Simulation summary

crystal  case  method  remark  dissociation energy for loss of one atom as an isolated adatom [eV]
3-atom Ta cluster on α-cristobalite SiO2(101) with 4.9 F per 100 Å²  most stable cluster geometry obtained, surface reaction not included  PBEsol  the same calculation in r2SCAN+rVV10 missed its lab check; an atom lies within the surface; rests on an intact structure that is metastable against reacting with the surface; the flat form isn't level  6.80
3-atom Co cluster on θ-TaN(0001) terminated by one monolayer of NH in the next N positions  most stable cluster geometry obtained, surface reaction not included  PBEsol  the same calculation in r2SCAN+rVV10 missed its lab check; rests on an intact structure that is metastable against reacting with the surface; an idealized termination  3.05
Ru cluster with 6 atoms on Ti(0001)  most stable cluster geometry obtained, surface reaction not included  RPBE  the same calculation in r2SCAN+rVV10 missed its lab check; a larger cell may hold a lower, longer shape; the slab's magnetism may be an artefact  -0.01
Mo_3/β-Si3N4(0001) (bare surface)  most stable cluster geometry obtained, surface reaction not included  rev-vdW-DF2  the same calculation in r2SCAN+rVV10 missed its lab check; an atom lies within the surface; the surface is metastable, as it has a lower form  -0.25